DFT results

cadmium iodide (CdI$_2$), neutral I vacancy in a sheet, supercell of 36 atoms, under iodine-rich conditions; mBEEF (remark: doubtful: it includes the strain energy of another functional's geometry); E$_f$: 2.6 eV
orthorhombic Al$_4$P$_3$As in Pmm2, neutral As vacancy, periodic cell with 32 atoms; DD-r2SCANH; theoretical HOMO-LUMO gap: 0.825 eV; cell spin magnetic moment: 1 μ_B; max. atomic spin moment m$_s$: 0.078 μ_B
hexagonal yttrium nickel aluminum boride YNi$_3$AlB in P6/mmm, neutral interstitial C, periodic cell with 36 atoms; r2SCAN meta-GGA; largest host-atom relaxation distance: 0.340 Å
trigonal strontium vanadium oxide Sr$_5$V$_4$O$_{15}$ in P$\bar{3}$m1; DFT (PBEsol) (remark: doubtful: two programs disagree under PBEsol); formation energy: -2.8 eV atom⁻¹
orthorhombic Cu-Zn-Al compound Cu$_3$ZnAl$_2$(001) surface in Imma, 12.5 Å thick; vdW-DF2; DOS within ~0.2 eV of E$_F$: 0.275 states/eV per atom
L12 Pt3Sn in Pm-3m, Cd substituting for Pt, 1 in 24; HSE06 hybrid DFT; DOS within ~0.4 eV of E$_F$: 0.200 states/eV per atom
hexagonal lithium antimonide Li$_2$Sb in P$\bar{6}$2c, Sb-site Ga (11-fold site), site fraction 1/12; r2SCAN meta-GGA (remark: doubtful: the moment doesn't fit the electron count, so bands are partly filled on this k-mesh); cell spin magnetic moment: 1.611 μ_B; max. atomic spin moment m$_s$: 0.407 μ_B
tetragonal La-Co-Bi compound La$_4$CoBi$_2$(100) surface in I4/mmm, 12.4 Å thick; r2SCAN meta-GGA; DOS within ~0.2 eV of E$_F$: 0.732 states/eV per atom
Nb2CP in P63/mmc; DFT (PBEsol); formation energy: -0.9 eV atom⁻¹
tetragonal magnesium indium aluminum telluride MgInAlTe$_4$ in I$\bar{4}$, In-site Ti, site fraction 1/5; RS-DDH; theoretical largest energy gap near the Fermi level: 2.040 eV; theoretical HOMO-LUMO gap: 2.040 eV; cell spin magnetic moment: 1 μ_B; max. atomic spin moment m$_s$: 0.926 μ_B
monoclinic Mo$_3$VS$_2$Se$_6$ in Pm; rev-vdW-DF2; formation energy: -0.8 eV atom⁻¹
ScRhCu2 in P4/mmm; optB88-vdW; DOS within ~0.4 eV of E$_F$: 0.228 states/eV per atom
Hf2Zr2TiN5 in I4mm, neutral Zr-on-Hf antisite (site 1 of 2), 50-atom cell; DFT (PBEsol); DOS within ~0.4 eV of E$_F$: 0.357 states/eV per atom
cubic Mo-Co-Al compound MoCo$_2$Al in Fm$\bar{3}$m; PET-OMat-S (machine-learned potential); atomic volume: 13 Å3/atom
tetragonal Ti-Mn-Rh compound Ti$_4$MnRh$_3$ in P4/mmm; DFT (PBEsol) (remark: without LO-TO splitting); highest Γ-point phonon frequency: 347 cm⁻¹
Ta2NbRu4Co5 in Pm, neutral Ta vacancy (next to 6 Co and 6 Ru), 24-atom cell, from the pure elements; rVV10 (remark: doubtful: it includes the strain energy of another functional's geometry); E$_f$: 3.4 eV
Cu2ZrS3 in C2/m, (001) surface, 19.2 Å film; DFT (PBEsol); electron affinity χ: 4.4 eV
monoclinic rubidium potassium bismuth oxide RbKBi$_2$O$_4$ in C2; HISS+SOC; electron effective mass m*: 0.82 mₑ
triclinic zinc vanadium oxide ZnVO$_3$(001) surface in P$\bar{1}$, 5.0 Å thick; DFT (PBEsol); total magnetic moment per atom: 0.2 μB/atom
triclinic HgGa$_2$S$_2$Se$_2$ in P1; HSE06 hybrid DFT; lattice parameter a: 5.694 Å; unit-cell parameter b: 5.730 Å; lattice parameter c: 6.608 Å
orthorhombic palladium gold indium antimonide Pd$_6$Au$_3$In$_2$Sb in Immm; DFT (PBEsol); formation energy: -0.4 eV atom⁻¹
inverse trirutile WV$_2$O$_6$(001) surface, 12.9 Å thick; DFT (PBEsol); total magnetic moment per atom: 0.4 μB/atom
tetragonal Fe-Co-Al compound FeCo$_2$Al$_3$(101) surface in P4/mmm, 5.4 Å thick; r2SCAN meta-GGA; work function Φ: 4.2 eV
orthorhombic Zr-V-Co compound Zr$_3$VCo$_2$ in Fmm2; DFT (PBEsol); DOS within ~0.4 eV of E$_F$: 1.303 states/eV per atom